Computed values

compound; case; theory; remark; C_Q(¹⁷O) [MHz]
a-InGaZnO4 (cooling rate 270 K/ps); "O atom (bonded to 1 In and 2 Ga; 2.78 Å from the defect) at an O vacancy (charge +2; the missing O was bonded to 1 Ga and 2 Zn; nearest metals Zn at 2.2 Å, Zn at 2.4 Å, Ga at 2.5 Å, Ga at 2.7 Å and Ga at 2.7 Å)"; HSE06 on r2SCAN geometries; "such values missed their lab check; a learned potential made the glass; includes a lasting rearrangement of the glass"; -2.71